Computed values

According to PBEsol ΔSCF on r2SCAN+rVV10 geometries, a surface Zn atom (bonded to 4 O, and to O of the adsorbate; 2.4 Å below the adsorbate-free surface's top heavy atom) beside the adsorbed product of the step O-AlCl2* + H2O → O-AlCl(OH)* + HCl (earlier: AlCl3 monomer binds at O-H and loses Cl as HCl) on amorphous InGaZnO4 surface at a coverage of 6.9 OH per nm² (coverage 0.86 per nm²) (remark: its lab check passed, but had no case like this; one small patch, and a learned potential made the glass; the surface is metastable, as it has a lower form; the product may have lower forms) has an EB(Zn 2p3/2) − EB(substrate Zn 2p3/2) of -0.12 eV.

At the HSE06 (relaxed in HSE06) level, interstitial oxygen in amorphous indium gallium zinc oxide (In:Ga:Zn = 2:1:1) (at a site where it rests at charge 0 as a peroxide ion, with O bonded to Ga at 2.01 Å, In at 2.18 Å, and O bonded to In at 2.20 Å, In at 2.21 Å, In at 2.60 Å) (remark: a learned potential made the glass; not checked against measurements, and a related check on crystals missed; the RPA puts such levels lower in energy; one site in one model) shows an Ec − ε(0/2−) of 0.64 eV.

At the r2SCAN+rVV10 level, antipolar orthorhombic (Pbca) Hf0.5Zr0.5O2 with Mo on 12.5% of the cation sites and compensating vacancies on 6.25% of the cation sites (stress-free, one quasi-random Zr14Hf12Mo4O64 cell) (remark: not checked against measurements) shows a smallest pseudocubic lattice constant of 4.981 angstrom, an intermediate pseudocubic lattice parameter of 5.049 angstrom and a longest pseudocubic lattice constant of 5.231 angstrom.

At the ωB97M-V//ωB97X-D3(BJ) level, the reaction SiCl2(OH2)(g) + e⁻ → SiCl(OH2)⁺(g) + Cl⁻(g) + e⁻ (remark: not checked against measurements) shows a thermochemical reaction threshold ΔE(0 K) of 7.06 eV.